Calculated properties

amorphous In-Ga oxide (In:Ga = 1:5), Ga atom (with a share of the trapped electrons; neighbours O at 1.89, 1.89 and 1.92 Å; nearest metal Ga at 2.45 Å; 2.78 Å from the defect) at interstitial H (charge -1; as a hydroxyl; nearest metals Ga at 2.3 Å, Ga at 2.8 Å, Ga at 2.8 Å, Ga at 2.8 Å and Ga at 3.2 Å); r2SCAN ΔSCF (remark: not checked against measurements; a learned potential made the glass; the structure isn't a minimum in HSE06; metals trap two of the electrons, and in HSE06 such forms are almost never as stable as charge +1; without the cell's charged background, about 0.2 eV higher per unit of positive charge); Ga 2p chemical shift in binding energy, referenced to the average of all Ga sites in the defect-free film: -0.92 eV
HfO2/GaN(0001) interface, Ga atom (bonded to 3 N at 1.92 to 1.95 Å and 1 O at 1.97 Å; 4.0 Å from the defect's centre; 0.9 Å into the GaN from the interface at the Ga face (0001) of GaN) at an O vacancy (charge +2; 2.5 Å into the amorphous HfO2 from the interface at the Ga face (0001) of GaN) in a stack; r2SCAN ΔSCF on HSE06 geometries (remark: atoms' shifts narrowly missed their lab check; one small model of the interface); Ga 2p CLS vs. the same atom with the defect absent: 0.60 eV
amorphous gallium zinc oxide with an atomic Ga:Zn ratio of 1:2, Ga atom (with a share of the trapped electrons; neighbours O at 1.98, 1.98 and 2.12 Å; nearest metal Ga at 3.11 Å; 2.49 Å from the defect) at interstitial H (charge -1; as a hydroxyl; nearest metals Zn at 2.5 Å, Ga at 2.5 Å, Zn at 2.6 Å, Ga at 2.7 Å and Zn at 2.8 Å); LAK ΔSCF on r2SCAN geometries (remark: not checked against measurements; a learned potential made the glass; it may ionize in a larger cell; metals trap two of the electrons, and in HSE06 such forms are almost never as stable as charge +1; without the cell's charged background, about 0.2 eV higher per unit of positive charge); Ga 2p chemical shift in binding energy, referenced to the average of all Ga sites in the defect-free film: -1.07 eV
wurtzite GaN [P63mc], Al on Ga's site next to interstitial N, charge +3, atom: Ga with 4 N at 1.87 to 2.34 Å, 2.8 Å from the defect; r2SCAN ΔSCF (remark: such values missed their lab check, which had only other elements); Ga 2p binding energy shift with respect to the pristine bulk: 1.88 eV; Ga 2p initial-state CLS vs. defect-free bulk: 1.98 eV; final-state relaxation contribution to the Ga 2p BE shift from the perfect-lattice value: -0.10 eV
amorphous In-Ga-Zn oxide (In:Ga:Zn = 3:1:1), Ga atom (neighbours O at 1.87, 1.96, 2.03 and 2.04 Å; H at 1.58 Å; nearest metal Zn at 2.93 Å; 1.58 Å from the defect) at an O vacancy holding two H (charge +2; as one H on metal and a hydroxyl; the missing O was bonded to 1 In and 2 Ga; nearest metals Ga at 1.9 Å, Ga at 2.2 Å, In at 2.8 Å, In at 3.4 Å and In at 3.5 Å); r2SCAN ΔSCF (remark: not checked against measurements; a learned potential made the glass; without the cell's charged background, about 0.2 eV higher per unit of positive charge); Ga 2p chemical shift in binding energy, referenced to the average of all Ga sites in the defect-free film: -0.28 eV
amorphous indium gallium oxide with an atomic In:Ga ratio of 2:1, Ga atom (neighbours O at 1.83, 1.88, 1.89 and 1.89 Å; nearest metal Ga at 3.10 Å; 1.94 Å from the defect) at an O vacancy (charge +2; the missing O was bonded to 2 In and 1 Ga; nearest metals Ga at 1.9 Å, In at 2.5 Å, In at 2.8 Å, In at 3.2 Å and In at 3.6 Å); r2SCAN ΔSCF (remark: not checked against measurements; a learned potential made the glass; includes a lasting rearrangement of the glass; without the cell's charged background, about 0.2 eV higher per unit of positive charge); Ga 2p chemical shift in binding energy, referenced to the average of all Ga sites in the defect-free film: 0.16 eV
amorphous In-Ga-Zn oxide (In:Ga:Zn = 1:4:1), Ga atom (neighbours O at 1.82, 1.83, 1.85 and 1.88 Å; nearest metal Zn at 2.76 Å; 3.68 Å from the defect) at interstitial H (charge +1; as a hydroxyl; nearest metals Ga at 2.4 Å, Ga at 2.4 Å, Zn at 2.4 Å, Ga at 2.8 Å and Zn at 3.1 Å); LAK ΔSCF on r2SCAN geometries (remark: not checked against measurements; a learned potential made the glass; without the cell's charged background, about 0.2 eV higher per unit of positive charge); Ga 2p chemical shift in binding energy, referenced to the average of all Ga sites in the defect-free film: 0.24 eV
Al2O3/Al0.25Ga0.75N(0001) interface, Ga atom (bonded to 3 N at 1.95 to 1.97 Å; 1.9 Å from the defect's centre; 3.5 Å into the Al0.25Ga0.75N from the interface at the Ga face (0001) of Al0.25Ga0.75N) at an N vacancy (charge +1; 4.0 Å into the Al0.25Ga0.75N from the interface at the Ga face (0001) of Al0.25Ga0.75N) in a stack; r2SCAN ΔSCF on HSE06 geometries (remark: atoms' shifts narrowly missed their lab check; one small model of the interface; the glass has partly ordered); E_B(Ga 2p) − ⟨E_B⟩(Ga 2p inside defect-free Al0.25Ga0.75N): 0.51 eV
rutile GeO2 [P42/mnm], F on O's site next to Ga on Ge's site, charge 0, atom: Ga with 5 O at 1.87 to 1.94 Å and 1 F at 2.07 Å, part of the defect; r2SCAN ΔSCF (remark: such values missed their lab check, which had only other elements); ΔE_B(Ga 2p) relative to Ga_Ge (q = -1): 0.76 eV; Ga 2p initial-state CLS vs. Ga_Ge (q = -1): 0.73 eV; final-state contribution to the Ga 2p core-level shift relative to Ga on the Ge site in charge state -1: 0.03 eV
a-HfO2/a-InGa3Zn2O8 stack, Ga atom (bonded to 3 O at 1.80 to 1.95 Å and 1 N at 1.92 Å; bonded to the added N; 1.9 Å into the amorphous InGa3Zn2O8 from the interface) at an O vacancy with 2 N in place of 2 O beside it (charge +6; 0.5 Å into the amorphous InGa3Zn2O8 from the interface) in a stack; PBEsol ΔSCF on HSE06 geometries (remark: atoms' shifts narrowly missed their lab check; one small model of the interface; includes a wider rearrangement of the stack; an unsure alignment; atoms move off their sites; the defect has rebonded away from its first site); Ga 2p BE shift (reference: mean peak position inside the amorphous InGa3Zn2O8, defect absent): 0.54 eV; Ga 2p ΔBE (initial-state part, ref. mean BE inside a-InGa3Zn2O8 without the defect): 0.74 eV; final-state contribution to the Ga 2p core-level shift relative to the mean line inside defect-free amorphous InGa3Zn2O8: -0.20 eV
amorphous gallium zinc oxide with an atomic Ga:Zn ratio of 1:5, Ga atom (neighbours O at 1.83, 1.85 and 1.90 Å; H at 1.65 Å; nearest metal Ga at 3.09 Å; 1.65 Å from the defect) at an O vacancy holding one H (charge +1; as H on metal; the missing O was bonded to 1 Ga and 2 Zn; nearest metals Ga at 1.8 Å, Zn at 1.9 Å, Zn at 2.4 Å, Zn at 3.3 Å and Zn at 3.6 Å); r2SCAN ΔSCF (remark: not checked against measurements; a learned potential made the glass; without the cell's charged background, about 0.2 eV higher per unit of positive charge); Ga 2p chemical shift in binding energy, referenced to the average of all Ga sites in the defect-free film: 0.44 eV
a-InGaZnO (In:Ga:Zn = 2:1:1), Ga atom (with a share of the trapped electrons; neighbours O at 1.85, 1.90 and 1.94 Å; nearest metal In at 2.61 Å; 1.68 Å from the defect) at an O vacancy (charge 0; the missing O was bonded to 1 In and 2 Ga; nearest metals In at 1.6 Å, Ga at 1.7 Å, Ga at 2.2 Å, Zn at 3.4 Å and Zn at 3.5 Å); HSE06 ΔSCF on r2SCAN geometries (remark: not checked against measurements; a learned potential made the glass); Ga 2p chemical shift in binding energy, referenced to the average of all Ga sites in the defect-free film: -0.81 eV